Calculated properties

Ni30Al45C25 in the amorphous state (liquid-quenched, without atomic vibrations) was studied in PBEsol + Kubo-Greenwood (remark: the same calculation in r2SCAN missed its lab check on glasses; some light atoms bonded to each other; not fully relaxed; a learned potential made the glass), where its residual resistivity equals 238 μΩ cm.